Calculated properties

With ωB97M-V//r²SCAN+rVV10, we obtain for HfI4 adsorbed on a full inhibitor layer of acetic acid (bound by AcOH + NH2* → C2H3O2* + NH3; 4.3 per nm²) on amorphous Si3N4 with 4.3 NH2 and 4.3 NH per nm² (1.16 nm² cell) (remark: not checked against measurements; one patch of a glass that a learned potential made; the slab has a lower form) a molecular adsorption energy (negative if bound) of -1.70 eV.

Calculations on tricarbonyl(trimethylenemethane)ruthenium adsorbed on a full inhibitor layer of butylamine (bound by BuNH2 → C4H10N* + ½ H2; 5.6 per nm²), less one molecule per cell, on bare TiN(100) (1.78 nm² cell) with optB88-vdW//r²SCAN+rVV10 (remark: not checked against measurements; its electronic state is in doubt) yield a molecular adsorption energy (negative if bound) of -0.93 eV.

Calculations on H2O adsorbed on a full inhibitor layer of butylamine (bound by BuNH2 → C4H10N* + ½ H2; 2.5 per nm²) on bare Ru(0001) (1.57 nm² cell) with optB88-vdW//r²SCAN+rVV10 (remark: r2SCAN+rVV10 missed its lab check on layers' densities and losses) yield a molecular adsorption energy (negative if bound) of -0.65 eV.

Calculations on (dimethylamino)dimethyl(octyl)silane adsorbed on SiOCH model surface of methylated a-SiO2 (2.8 Si-CH3/nm², 1.4 OH/nm²) (in-plane cell area 2.90 nm²) with ωB97M-V//r²SCAN+rVV10 (remark: not checked against measurements; one patch of a glass that a learned potential made; the slab may have a lower form) yield a molecular adsorption energy (negative if bound) of -1.16 eV.

With r²SCAN+rVV10, we obtain for MoCl5 adsorbed on a full inhibitor layer of 1-hexyne (bound by BuCCH → C6H9* + ½ H2; 5.4 per nm²) on clean (110) facet of W (in-plane cell area 1.48 nm²) (remark: not checked against measurements; the adsorbed precursor is ionized, so this holds only at about one per cell) a molecular adsorption energy (negative if bound) of -1.22 eV.

With ωB97M-V//r²SCAN+rVV10, we obtain for bis(tert-butylimido)bis(dimethylamido)molybdenum adsorbed on a full inhibitor layer of aniline (bound by aniline + OH* → C6H6N* + H2O; 4.5 per nm²) on amorphous Al2O3 with 7.2 OH/nm² (in-plane cell area 1.11 nm²) (remark: not checked against measurements; crowded by its periodic images; one patch of a glass that a learned potential made; the slab has a lower form) a molecular adsorption energy (negative if bound) of -0.94 eV.

With optB88-vdW//r²SCAN+rVV10, we obtain for H2 adsorbed on a full inhibitor layer of 3-hexyne (bound by hexyne + H* → C6H11*; 2.5 per nm²) on amorphous HfO2 with 6.7 OH/nm² (in-plane cell area 1.19 nm²) (remark: r2SCAN+rVV10 missed its lab check on layers' densities and losses; one patch of a glass that a learned potential made) a molecular adsorption energy (negative if bound) of -0.11 eV.

With optB88-vdW//r²SCAN+rVV10, we obtain for bis(cyclopentadienyl)dihydridomolybdenum adsorbed on a full inhibitor layer of (dimethylamino)trimethylsilane (bound by SiMe3(NMe2) → SiC5H14N* + ½ H2; 2.0 per nm²) on clean (110) facet of Mo (in-plane cell area 1.54 nm²) (remark: not checked against measurements; it binds more strongly between the inhibitors) a molecular adsorption energy (negative if bound) of -0.77 eV.